Calculated properties

compound; space group; case; method; result
Ga7P2As3Sb2; R3m; -; r2SCAN+rVV10; formation energy from the elements -0.34 eV/atom
Ge3C; Imm2; -; DFT-LDA; formation energy from the elements 0.44 eV/atom
ordered HfAs0.5P0.5; R3m; -; BEEF-vdW; electronic density of states near the Fermi level (within about 0.4 eV) 0.200 states/eV per atom
Mg3SSe2; Immm; (100) surface, 9.5 Å film; r2SCAN+D4; ionisation energy 5.04 eV
Sn2HgS3; I4/mmm; -; r2SCAN meta-GGA; electronic density of states near the Fermi level (within about 0.2 eV) 0.273 states/eV per atom
InNi2Sc2; -; (100) surface slab, ca. 7 Å thick, in the ordered crystal's own setting, outermost Ni sites occupied by Pd; DFT (PBEsol); WF 3.54 eV
Au4YCa3; Im-3m; -; AM05; electronic density of states near the Fermi level (within about 0.4 eV) 0.640 states/eV per atom
D024 Pt3Ti; -; -; r2SCAN+D3(BJ); electronic density of states near the Fermi level (within about 0.4 eV) 0.506 states/eV per atom
Ti2PbSnO6; I4mm; -; MACE-MPA-0 (machine-learned potential); "aggregate shear-wave velocity VS 2.542 km/s; Debye temperature from elastic constants 345.1 K"
GaIn5P3As3; Pmm2; N-for-P substitution (site 3 of 3), 1 of 6 replaced; HISS; "theoretical largest energy gap near the Fermi level 0.977 eV; theoretical electronic gap between occupied and empty levels 0.977 eV"
Cs4Mg2Cd2SbAs3; Fmm2; -; r2SCAN meta-GGA; bulk modulus B0 21 GPa
CdZn2Te3; Cmc21; -; PET-OMat-S (machine-learned potential); formation energy from the elements -0.47 eV/atom
WZrGe; Pnma; -; r2SCAN meta-GGA; electronic density of states near the Fermi level (within about 0.4 eV) 0.382 states/eV per atom
Ni5Fe3; Cmmm; Ru-for-Fe substitution (next to 4 Fe and 8 Ni), 1 of 12 replaced; DFT (PBEsol); "electronic density of states near the Fermi level (within about 0.4 eV) 0.931 states/eV per atom; spin polarization ratio near the Fermi energy -38.38 %; total spin moment per cell 42.25 μ_B; largest on-site spin moment 2.748 μ_B"
wurtzite-stannite ZnCu2SiS4; -; Ni-for-Cu substitution, 1 of 8 replaced; r2SCAN+rVV10; "total spin moment per cell 1 μ_B; largest on-site spin moment 0.842 μ_B"
ordered In0.2Ga0.8P(100) slab; I-4m2; 3.9 Å thick film; HSE06 hybrid DFT; electron affinity χ 3.40 eV